α-Al<sub>2</sub>O<sub>3</sub> (space group R-3c), Ni<sub>i</sub>, charge +3, spin 1/2, about Ci symmetry, nucleus: Al with 6 O at 1.80 to 1.98 Å and 1 Ni at 2.28 Å, 2.28 Å from the atom with the most spin, mean of 2 alike / r²SCAN on HSE06 geometries (remark: the isotropic part lacks core polarization) / a<sub>iso</sub>(²⁷Al): -3.61 MHz / ²⁷Al dipolar hyperfine coupling b (A<sub>∥</sub> = a<sub>iso</sub> + 2b): 1.14 MHz
β-ZrF4(100) with one added ZrF4 unit, ligand transfer F* + NbCl5 → Cl* + NbFCl4, which hands Cl to the added Zr atom (originally bonded to 6 F), 1.54 nm² cell / r²SCAN+rVV10 / Bader atomic charge of the reacting zirconium atom in the transition-state structure: 2.80 e / Bader atomic charge of the reacting fluorine atom in the transition-state structure: -0.72 e / Bader atomic charge of the reacting niobium atom in the transition-state structure: 2.50 e / Bader atomic charge of the reacting chlorine atom in the transition-state structure: -0.63 e
Ta<sub>4</sub>N<sub>5</sub> (space group I4/m), Sb<sub>i</sub> migration / optB86b-vdW on r²SCAN geometries (remark: not checked against measurements; a lower, disordered structure isn't counted; a lower resting form isn't counted; a lower path may be missing) / migration energy along [001]: 4.16 eV / upper-bound activation energy for migration in three dimensions: 4.62 eV / formation energy of the highest transition state for Sb migration, referenced to bulk Sb: 10.94 eV / direct interstitial hopping barrier (no intermediate substitutional configuration): 3.96 eV
gaseous VCl2, name: vanadium dichloride / G0W0@ωB97X-D3(BJ)//ωB97X-D3(BJ) (remark: not checked against measurements) / ionisation energy of occupied level 7, counted from the highest, degenerate levels grouped: 14.0 eV / ionisation energy of occupied level 8, counted from the highest, degenerate levels grouped: 24.4 eV